First-principles data

Within HSE06 hybrid DFT, substitutional sulfur on the nitrogen site next to substitutional boron on the aluminum site (S_N–B_Al) in 2H-AlN (charge 0, spin 1/2, about Cs symmetry, nucleus: Al with 4 N at 1.87 to 1.93 Å, 3.09 Å from the atom with the most spin, mean of 2 alike) (remark: this charge is never the stable one; the sign means little, as η is near 1) is found to have a quadrupole coupling eQVzz/h of ²⁷Al of 1.61 MHz and a field-gradient asymmetry η of 0.94.